1. reaction Mo(C6H6)(CO)3* + O* → Mo(CO)3* + cyclo[CH(O)CHCHCHCHCH]* on Mo(110) precovered with 9.1 O per nm², lateral cell area: 1.75 nm²: rev-vdW-DF2 (remark: this method missed its lab check on clean surfaces' barriers; the path's real top is probably higher; only an estimate, as no saddle converged; the clean surface's cell may differ in width; the clean surface's value is doubtful) transition-state destabilisation relative to the clean surface, both energies referenced to the gas (positive = less stable) 2.37 eV
2. reaction Ir(hfac)(CO)2* + H* → Ir(CO)2* + Hhfac* on Ir(211) precovered with 5.5 H per nm², 1.82 nm² cell, Hhfac: hexafluoroacetylacetone (enol), hfac: hexafluoroacetylacetonate: RPBE//rev-vdW-DF2 (remark: the clean surface's value is doubtful; the clean surface's cell may differ in width) transition-state destabilisation relative to the clean surface, both energies referenced to the gas (positive = less stable) 1.35 eV
3. the reaction Al(CH3)2Cl* → Al(CH3)Cl* + CH3* on Al-terminated RuAl(100) precovered with 13.0 F per nm², 1.07 nm² cell: rev-vdW-DF2 (remark: this method missed its lab check on clean surfaces' barriers; the barrier may be too high, as the path starts above the reactants' lowest state; the surface itself rearranges; the layer rearranges into a higher form than its reference, and a lower one may exist; it binds differently on the clean surface) transition-state destabilisation relative to the clean surface, both energies referenced to the gas (positive = less stable) 0.23 eV
4. the reaction Ni(CH2CHCH2)(Cp)* → Ni(CH2CHCH2)* + (Cp)* on Ni/Si-terminated NiSi(111) precovered with 2.6 N(CH3)2 per nm², 1.16 nm² cell: RPBE//rev-vdW-DF2 (remark: the barrier may be too high, as the path starts above the reactants' lowest state; the layer rearranges into a higher form than its reference, and a lower one may exist; the clean surface was searched harder than the layer; it binds differently on the clean surface; the clean surface's value is doubtful) transition-state destabilisation relative to the clean surface, both energies referenced to the gas (positive = less stable) 1.92 eV
5. H abstraction from adsorbed Ru(chd)(CO)3, giving Ru(cyclo[CH2CHCHCHCHCH])(CO)3* and H*, on ruthenium(10-15) bearing a NH precoverage of 5.9 nm⁻², 1.69 nm² cell, chd: 1,3-cyclohexadiene: optB88-vdW//rev-vdW-DF2 (remark: the same calculation in rev-vdW-DF2 missed its lab check on clean surfaces' barriers; the layer rearranges into a higher form than its reference, and a lower one may exist; the search may have missed a lower arrangement of the layer; the clean surface was searched harder than the layer; DFT didn't follow the whole path; it binds differently on the clean surface) transition-state destabilisation relative to the clean surface, both energies referenced to the gas (positive = less stable) 1.54 eV
6. reaction Ta((CH3)3CN)(N(CH3)2)* → Ta(N(CH3)2)* + (CH3)3CN* on Al-terminated Al3Ta(110) precovered with 17.2 Al per nm², lateral cell area: 1.4 nm²: rev-vdW-DF2 (remark: this method missed its lab check on clean surfaces' barriers; the barrier may be too high, as the path starts above the reactants' lowest state; the saddle has no imaginary mode on a rigid slab; the surface itself rearranges; a lower path, on which other bonds change too, may exist) transition-state destabilisation relative to the clean surface, both energies referenced to the gas (positive = less stable) -0.30 eV
7. reaction Rh(PF3)* → Rh* + PF3* on Si-terminated MnP-type RhSi(011) (axes b < a < c) precovered with 15.2 Si per nm², lateral cell area: 1.58 nm²: r2SCAN+rVV10//rev-vdW-DF2 (remark: the same calculation in rev-vdW-DF2 missed its lab check on clean surfaces' barriers; the surface itself rearranges; only an estimate, as no saddle converged; it binds differently on the clean surface) transition-state destabilisation relative to the clean surface, both energies referenced to the gas (positive = less stable) -1.18 eV
8. transfer of one hydrogen atom from (CH3)3CNH2* to the surface, leaving CH3C(CH2)(CH3)NH2*, on Rh(111) initially covered with 1.9 Cp rings/nm², lateral cell area: 1.57 nm²: optB88-vdW//rev-vdW-DF2 (remark: the same calculation in rev-vdW-DF2 missed its lab check on clean surfaces' barriers; the clean surface's cell may differ in width) transition-state destabilisation relative to the clean surface, both energies referenced to the gas (positive = less stable) 0.30 eV
9. the reaction SiH3N(CH3)2* → SiH2N(CH3)2* + H* on Si-terminated NiSi2(111) precovered with 3.5 N(CH3)2 per nm², 1.15 nm² cell: r2SCAN+rVV10//rev-vdW-DF2 (remark: the same calculation in rev-vdW-DF2 missed its lab check on clean surfaces' barriers; it binds differently on the clean surface) transition-state destabilisation relative to the clean surface, both energies referenced to the gas (positive = less stable) 1.11 eV
10. the reaction SiH3Cl* → SiH2Cl* + H* on Si-terminated tetragonal MoSi2(112) precovered with 1.8 C6H6 per nm², 1.65 nm² cell: r2SCAN+rVV10//rev-vdW-DF2 (remark: the same calculation in rev-vdW-DF2 missed its lab check on clean surfaces' barriers; DFT didn't follow the whole path; the clean surface's cell may differ in width) transition-state destabilisation relative to the clean surface, both energies referenced to the gas (positive = less stable) -0.03 eV
11. the reaction Ti(N(CH3)2)4* → Ti(CH3NCH2)(N(CH3)2)3* + H* on Si-terminated C54-TiSi2(111) precovered with 7.7 CH3 per nm², 1.82 nm² cell: r2SCAN+rVV10//rev-vdW-DF2 (remark: the same calculation in rev-vdW-DF2 missed its lab check on clean surfaces' barriers; the surface itself rearranges; it binds differently on the clean surface) transition-state destabilisation relative to the clean surface, both energies referenced to the gas (positive = less stable) 1.95 eV
12. reaction SiH* → H* + Si* on Si-terminated Mo3Si(110) precovered with 14.8 Si per nm², lateral cell area: 1.35 nm²: r2SCAN+rVV10//rev-vdW-DF2 (remark: the same calculation in rev-vdW-DF2 missed its lab check on clean surfaces' barriers; the layer has a lower arrangement that the search missed) transition-state destabilisation relative to the clean surface, both energies referenced to the gas (positive = less stable) 1.10 eV
13. Si3H8(ads) → SiH3SiH2SiH2(ads) + H(ads) on iPr-dad-precovered (0.6 nm⁻²) Co/Si-terminated CoSi(100), 1.56 nm² cell, iPr-dad: 1,4-diisopropyl-1,4-diazabutadiene: r2SCAN+rVV10//rev-vdW-DF2 (remark: the same calculation in rev-vdW-DF2 missed its lab check on clean surfaces' barriers; the slab's lower magnetic state isn't used; the clean surface's value is doubtful; the clean surface's cell may differ in width) transition-state destabilisation relative to the clean surface, both energies referenced to the gas (positive = less stable) 0.16 eV
14. reaction NiCl2* + Si* → NiCl* + SiCl* on Ni-terminated δ-Ni2Si(100) (axes b < a < c) precovered with 13.4 Si per nm², lateral cell area: 1.05 nm²: RPBE//rev-vdW-DF2 (remark: the clean surface's value is doubtful; the barrier may be too low, as DFT didn't follow the whole path) transition-state destabilisation relative to the clean surface, both energies referenced to the gas (positive = less stable) 0.85 eV
15. dissociation of adsorbed Co(CH2CHCH2)(CO)3 into adsorbed Co(CH2CHCH)(CO)3 and H on the Co-covered, Si-terminated CoSi2(111) surface (6.1 Co nm⁻²), lateral cell area: 1.49 nm²: r2SCAN+rVV10//rev-vdW-DF2 (remark: the same calculation in rev-vdW-DF2 missed its lab check on clean surfaces' barriers; may include the slab's own magnetism; it binds differently on the clean surface; further bonds break past the saddle) transition-state destabilisation relative to the clean surface, both energies referenced to the gas (positive = less stable) -0.50 eV
16. reaction Sc(MeCp)3* → Sc(cyclo[C(CH2)CHCHCHCH])(MeCp)2* + H* on Al/Sc-terminated Al3Sc(111) precovered with 15.3 Al per nm², lateral cell area: 2.03 nm²: r2SCAN+rVV10//rev-vdW-DF2 (remark: the same calculation in rev-vdW-DF2 missed its lab check on clean surfaces' barriers; the surface itself rearranges; it binds differently on the clean surface) transition-state destabilisation relative to the clean surface, both energies referenced to the gas (positive = less stable) 0.24 eV
17. the reaction Pt(CH2CHCH2)2* → Pt(CH2CHCH2)(CH2CHCH)* + H* on Si-terminated PtSi(011) (axes b < a < c) precovered with 3.8 N(CH3)2 per nm², 1.58 nm² cell: RPBE//rev-vdW-DF2 (remark: it binds differently on the clean surface) transition-state destabilisation relative to the clean surface, both energies referenced to the gas (positive = less stable) 4.25 eV
18. the reaction AlCl3* → AlCl2* + Cl* on Al/Ni-terminated NiAl(110) precovered with 2.4 acac per nm², 1.64 nm² cell, acac: acetylacetonate: RPBE//rev-vdW-DF2 (remark: the saddle has no imaginary mode on a rigid slab; the clean surface's cell may differ in width) transition-state destabilisation relative to the clean surface, both energies referenced to the gas (positive = less stable) 0.60 eV
19. the reaction C2* → 2 C* on Ru/Si-terminated CsCl-type RuSi(110) precovered with 12.3 Si per nm², 0.97 nm² cell: rev-vdW-DF2 (remark: this method missed its lab check on clean surfaces' barriers; the saddle has no imaginary mode on a rigid slab; the clean surface's value is doubtful) transition-state destabilisation relative to the clean surface, both energies referenced to the gas (positive = less stable) -0.29 eV
20. the reaction Ti(N(CH3)2)2Cl2* → Ti(N(CH3)2)Cl2* + N(CH3)2* on Al-terminated γ-TiAl(110) precovered with 3.7 CH3CH(CH2)CH3 per nm², 1.37 nm² cell: rev-vdW-DF2 (remark: this method missed its lab check on clean surfaces' barriers; the surface itself rearranges; the layer rearranges into a higher form than its reference, and a lower one may exist; may include a further rebuilding of the surface; it binds differently on the clean surface) transition-state destabilisation relative to the clean surface, both energies referenced to the gas (positive = less stable) 3.24 eV
21. the reaction SiH3CH3* → SiH2CH3* + H* on Si-terminated NbSi2(10-12) precovered with 13.7 Si per nm², 1.53 nm² cell: r2SCAN+rVV10//rev-vdW-DF2 (remark: the same calculation in rev-vdW-DF2 missed its lab check on clean surfaces' barriers; the layer has a lower arrangement that the search missed; it binds differently on the clean surface) transition-state destabilisation relative to the clean surface, both energies referenced to the gas (positive = less stable) 1.12 eV
22. reaction Cu(P(CH3)3)(Cp)* → Cu(P(CH3)3)* + (Cp)* on Al-terminated θ-CuAl2(001) precovered with 6.0 C2H5 per nm², lateral cell area: 1.83 nm²: optB88-vdW//rev-vdW-DF2 (remark: the same calculation in rev-vdW-DF2 missed its lab check on clean surfaces' barriers; the saddle has no imaginary mode on a rigid slab; the surface itself rearranges; the layer rearranges into a higher form than its reference, and a lower one may exist; the search may have missed a lower arrangement of the layer; getting through the layer probably has a higher barrier; it binds differently on the clean surface) transition-state destabilisation relative to the clean surface, both energies referenced to the gas (positive = less stable) 3.21 eV
23. dissociation of adsorbed SiH2Cl2 into adsorbed SiHCl2 and H on the F-covered, Si-terminated TaSi2(10-12) surface (15.7 F nm⁻²), lateral cell area: 1.53 nm²: rev-vdW-DF2 (remark: this method missed its lab check on clean surfaces' barriers; the layer has a lower arrangement that the search missed; the surface itself rearranges; counts from the reactant's rearranged layer; the search may have missed a lower arrangement of the layer; may include a further rebuilding of the surface; it binds differently on the clean surface) transition-state destabilisation relative to the clean surface, both energies referenced to the gas (positive = less stable) 2.24 eV